Task: estimate the r2SCAN on r2SCAN+rVV10 geometries result for a C atom (bonded to O and W, and to 3 Mo of the surface; C-O 1.26 Å, C-W 2.23 Å, C-surface Mo 2.08 to 2.60 Å) of intact adsorbed W(CO)6 on adsorbate-free Mo(110) (at a coverage of 0.89/nm²) (remark: partly dissociated, with a bond stretched by over 18%).
Answer: ground-state partial charge on C from Bader analysis 0.15 e, Q_Bader of C (final state, incl. core-hole charge) -0.48 e and core-hole-induced increase in the adsorbate's Bader electron count (overestimates CT) 1.05

Task: estimate the r2SCAN on r2SCAN+rVV10 geometries result for a C atom (bonded to 2 H and 2 C; one of 2 alike) of intact adsorbed (benzene)(1,3-cyclohexadiene)ruthenium on Ru(0001) with a quarter monolayer of atomic oxygen adsorbed at hcp hollows in a (2×2) arrangement (at a coverage of 0.99/nm²).
Answer: ground-state partial charge on C from Bader analysis 0.12 e

Task: estimate the r2SCAN on r2SCAN+rVV10 geometries result for a C atom (bonded to 2 H, O and C) of intact adsorbed EtOH on surface-fluorinated (-111)-oriented monoclinic HfO2 (fluorine areal density 18.3 nm⁻²) (at a coverage of 0.76/nm²) (remark: the surface is metastable, as it has a lower form; a bond of the surface opens).
Answer: ground-state partial charge on C from Bader analysis 0.38 e, Q_Bader of C (final state, incl. core-hole charge) -0.60 e and core-hole-induced increase in the adsorbate's Bader electron count (overestimates CT) 0.12

Task: estimate the r2SCAN on r2SCAN+rVV10 geometries result for a C atom (in C8H13Pt; bonded to H and 2 C, and to Ir of the surface; one of 2 alike) of the adsorbed product of the step Pt(MeCp)Me3 → Pt(MeCp)Me2* + Me* on adsorbate-free Ir(111) (at a coverage of 0.98/nm²) (remark: the product may have lower forms).
Answer: ground-state partial charge on C from Bader analysis -0.07 e, Q_Bader of C (final state, incl. core-hole charge) -1.06 e and core-hole-induced increase in the adsorbate's Bader electron count (overestimates CT) 0.93

Task: estimate the r2SCAN on r2SCAN+rVV10 geometries result for a C atom (bonded to 3 H and C; one of 8 alike) of gaseous tetraisopropoxohafnium (Hf(OiPr)4) (in the isolated-molecule limit).
Answer: ground-state partial charge on C from Bader analysis 0.03 e and Q_Bader of C (final state, incl. core-hole charge) -1.09 e

Task: estimate the r2SCAN on r2SCAN+rVV10 geometries result for a C atom (in C3H9HfO3; bonded to 3 H and O; C-O 1.40 Å; one of 2 alike) of reacted Hf(OMe)4 (split into C3H9HfO3 (on O and Si) and CH3O (on Si)) on dried amorphous SiO2, with strained, exposed Si and 1.4 free OH per nm² (coverage 0.69 per nm²) (remark: one small patch, and a learned potential made the glass; the surface is metastable, as it has a lower form; other products may be lower).
Answer: ground-state partial charge on C from Bader analysis 0.47 e, Q_Bader of C (final state, incl. core-hole charge) -0.53 e, core-hole-induced increase in the adsorbate's Bader electron count (overestimates CT) 0.13 and CLS_max − CLS_min for C 1s over like atoms (initial state) 0.15 eV

Task: estimate the r2SCAN on r2SCAN+rVV10 geometries result for a C atom (bonded to 3 H and C) of intact adsorbed acetic acid on (0001) face of wurtzite-structure ZnO after hydroxylation, carrying 5.6 OH bridges per nm² (at a coverage of 0.92/nm²) (remark: the slab has an unscreened polarization field; at best metastable, as a reacted form is lower; a bond of the surface opens).
Answer: ground-state partial charge on C from Bader analysis -0.02 e, Q_Bader of C (final state, incl. core-hole charge) -1.06 e and core-hole-induced increase in the adsorbate's Bader electron count (overestimates CT) 0.23

Task: estimate the r2SCAN on r2SCAN+rVV10 geometries result for a C atom (in C9H17HfN2; bonded to H, 2 C and Hf; one of 5 alike) of the adsorbed product of the step Si-H* + HfCp(NMe2)3 → Si-Hf(C5H5)(NMe2)2* + HNMe2 on silicon (100) surface in the 2×1 reconstruction with one hydrogen atom bonded to each dimer atom (at a coverage of 0.85/nm²) (remark: the product may have lower forms).
Answer: ground-state partial charge on C from Bader analysis -0.15 e, Q_Bader of C (final state, incl. core-hole charge) -1.31 e, core-hole-induced increase in the adsorbate's Bader electron count (overestimates CT) 0.19 and CLS_max − CLS_min for C 1s over like atoms (initial state) 0.14 eV

Task: estimate the r2SCAN on r2SCAN+rVV10 geometries result for a C atom (bonded to H, 2 C and Mg; one of 5 alike) of intact adsorbed MgCp2 on bare (010) surface of NiSi (space group Pnma, b < a and b < c) (at a coverage of 0.89/nm²) (remark: the thin slab distorts; the surface is metastable, as it has a lower form; partly dissociated, with a bond stretched by over 18%; at best metastable, as a reacted form is lower).
Answer: ground-state partial charge on C from Bader analysis -0.25 e and CLS_max − CLS_min for C 1s over like atoms (initial state) 0.11 eV

Task: estimate the r2SCAN on r2SCAN+rVV10 geometries result for a C atom (in C6H18HfN3; bonded to 3 H and N; one of 6 alike) of the adsorbed product of the step O-H* + Hf(NMe2)4 → O-Hf(NMe2)3* + HNMe2 on OH-terminated 4H-SiC(0001) (one OH per surface Si atom) (at a coverage of 1.02/nm²) (remark: an idealized termination; the product may have lower forms).
Answer: ground-state partial charge on C from Bader analysis 0.36 e, Q_Bader of C (final state, incl. core-hole charge) -0.78 e, core-hole-induced increase in the adsorbate's Bader electron count (overestimates CT) 0.12 and CLS_max − CLS_min for C 1s over like atoms (initial state) 0.42 eV

Q: What does r2SCAN on r2SCAN+rVV10 geometries give for a C atom (bonded to 2 H, C and S) of intact adsorbed EtSH on bare Cu(111) (coverage 1.14 per nm²)?
A: The ground-state partial charge on C from Bader analysis is -0.09 e, the Q_Bader of C (final state, incl. core-hole charge) is -1.08 e and the core-hole-induced increase in the adsorbate's Bader electron count (overestimates CT) is 0.59.

Q: What does r2SCAN on r2SCAN+rVV10 geometries give for a C atom (bonded to 2 H and C, and to Ga of the surface) of intact adsorbed C2H4 on clean surface of InGaZnO4 in the amorphous phase (at a coverage of 0.86/nm²) (remark: one small patch, and a learned potential made the glass; a bond of the surface opens)?
A: The ground-state partial charge on C from Bader analysis is -0.31 e, the Q_Bader of C (final state, incl. core-hole charge) is -1.18 e and the core-hole-induced increase in the adsorbate's Bader electron count (overestimates CT) is 0.48.